DFT results

Formula & Symmetry & System & Theory & Remark & Result \\
\hline
Ag2AlGaTe4 & I-4 & neutral native aluminum interstitial, 32-site supercell, all Δμ = 0 relative to the elemental phases & r2SCAN+D3(BJ) & doubtful: it includes the strain energy of another functional's geometry & defect formation energy 1.23 eV \\
AgGaNBr & R3m & germanium dopant on a gallium site, 1 out of 7 & DFT (PBEsol) & - & lattice parameter a 3.327 Å; c-axis lattice parameter 21.39 Å; avg. dopant–NN distance (3 neighbors) 1.915 Å; relative change in volume per atom 0.965 % \\